Formula	Symmetry	Case	Method	Result	lab value
hexagonal Pt5In	No. 189	+1.6% biaxial (0001) strain at constant perpendicular cell length	DFT-HSE06	lowest zone-centre optic mode frequency (negative when imaginary) 44.58 1/cm	-
tetragonal BaLaRuO4	No. 107	-	DFT-r2SCAN	lowest zone-centre optic mode frequency (negative when imaginary) 79.37 1/cm	-
Bi2Se2IBr	Pm	+2.4% uniaxial strain along [001]	HSE06+D3	lowest zone-centre optic mode frequency (negative when imaginary) 37.51 1/cm	-
1T-PtS2	P-3m1	+1.5% biaxial strain in the (10-10) plane	r2SCAN+D3(BJ)	lowest zone-centre optic mode frequency (negative when imaginary) 301.2 1/cm	-
trigonal AgAlS2	No. 156	-3% (0001) biaxial strain	DFT-r2SCAN	lowest zone-centre optic mode frequency (negative when imaginary) 33.66 1/cm; average high-frequency dielectric constant 7.026; isotropically averaged refractive index n(λ → ∞) 2.651; ne − no 0.249	unstrained AgAlS2 (chalcopyrite, I-42d): refractive index 2.3
AlSbSe3	C2/m	-	rVV10	lowest zone-centre optic mode frequency (negative when imaginary) 31.83 1/cm	-
Zr3Se4TeS	Cm	-	r2SCAN+rVV10	lowest zone-centre optic mode frequency (negative when imaginary) 65.99 1/cm	-
tetragonal In2Al2PSb3	No. 115	-	GAM	lowest zone-centre optic mode frequency (negative when imaginary) 48.74 1/cm	-
monoclinic SrCaY2Au4Zn4	No. 12	+2.4% (001) biaxial strain	DFT-r2SCAN	lowest zone-centre optic mode frequency (negative when imaginary) 43.21 1/cm	-
tetragonal Co2AlSi	No. 123	-	SevenNet-0 (machine-learned potential)	lowest zone-centre optic mode frequency (negative when imaginary) 127.9 1/cm	-
monoclinic Ca2SbN3	No. 15	-	DFT-PBEsol	lowest zone-centre optic mode frequency (negative when imaginary) 124.0 1/cm	-
cubic Ca3PbF8	No. 221	+1.6% (001) biaxial strain	DFT-PBEsol	lowest zone-centre optic mode frequency (negative when imaginary) 77.21 1/cm; average high-frequency dielectric constant 2.594; isotropically averaged refractive index n(λ → ∞) 1.611; ne − no -0.011	-
rhombohedral Al7PAs5Sb	No. 160	-	DFT-PBEsol	lowest zone-centre optic mode frequency (negative when imaginary) 36.14 1/cm	-
rhombohedral BeZn3STe3	No. 160	-	r2SCAN+D3(BJ)-ATM	lowest zone-centre optic mode frequency (negative when imaginary) 64.40 1/cm; average high-frequency dielectric constant 7.119; isotropically averaged refractive index n(λ → ∞) 2.668	-
rhombohedral Mg2Zn3SSe4	No. 160	+1.6% biaxial (10-10) strain at constant perpendicular cell length	DFT-PBEsol	lowest zone-centre optic mode frequency (negative when imaginary) 35.91 1/cm	-
tetragonal P2O2Te	No. 139	-	DFT-HSE06	lowest zone-centre optic mode frequency (negative when imaginary) -462.8 1/cm	-
tetragonal NaHg2GaS4	No. 121	lattice fixed to that of AgHg2GaS4	PET-OMat-S (machine-learned potential)	lowest zone-centre optic mode frequency (negative when imaginary) 28.09 1/cm	-
tetragonal VPt	No. 123	+2% [001] uniaxial strain	MEAM (force field)	lowest zone-centre optic mode frequency (negative when imaginary) 188.2 1/cm	-
Mg2GeZn2O5	R3m	on the lattice of Mg2CdZn2O5	DFT-r2SCAN	lowest zone-centre optic mode frequency (negative when imaginary) -72.89 1/cm	-
InTaF6	R-3m	-	DFT-r2SCAN	lowest zone-centre optic mode frequency (negative when imaginary) -45.74 1/cm; average high-frequency dielectric constant 2.626; isotropically averaged refractive index n(λ → ∞) 1.620; ne − no 0.031	-
tetragonal CaZr2Co2	No. 139	-	HISS	lowest zone-centre optic mode frequency (negative when imaginary) 120.0 1/cm	-
CsMg4PAs2	P4/mmm	at 4.5 GPa	vdW-DF3-opt1	lowest zone-centre optic mode frequency (negative when imaginary) 72.41 1/cm	-
tetragonal PtRhB2	No. 119	-	DFT-r2SCAN	lowest zone-centre optic mode frequency (negative when imaginary) 120.0 1/cm	-
BaSrAg2S2Se	Cm	-	DFT-PBEsol	lowest zone-centre optic mode frequency (negative when imaginary) 57.30 1/cm	-
ScV2Al4	I4/mmm	-	DFT-PBEsol	lowest zone-centre optic mode frequency (negative when imaginary) 161.7 1/cm; ab-plane electron-phonon resistivity at 300 K 23.53 uOhm cm; c-axis resistivity due to electron-phonon scattering at 300 K 22.64 uOhm cm; electron-phonon coupling parameter 0.240; electronic mean free path ℓ at 300 K 7.863 nm	-
monoclinic Sn2PtS6	No. 12	-	r2SCAN+rVV10	lowest zone-centre optic mode frequency (negative when imaginary) 66.80 1/cm	-
orthorhombic Pt3Au6ZnHg2	No. 35	+2% (100) biaxial strain	DFT-r2SCAN	lowest zone-centre optic mode frequency (negative when imaginary) 30.17 1/cm	-
ZnTa2O6	P42/mnm	-	SevenNet-0 (machine-learned potential)	lowest zone-centre optic mode frequency (negative when imaginary) 34.28 1/cm	-
tetragonal ordered MgSi0.5Sn0.5	No. 139	-	DFT (LDA)	lowest zone-centre optic mode frequency (negative when imaginary) 98.12 1/cm	-
cubic ScMnCuPt	No. 216	-	MACE-MPA-0 (machine-learned potential)	lowest zone-centre optic mode frequency (negative when imaginary) 82.92 1/cm	-
monoclinic MgCd2Zn3Se6	No. 8	-	DFT-PBEsol	lowest zone-centre optic mode frequency (negative when imaginary) 37.69 1/cm	-
SC16 GaAs	-	+2% [001] uniaxial strain	GFN1-xTB (tight binding)	lowest zone-centre optic mode frequency (negative when imaginary) 51.73 1/cm	-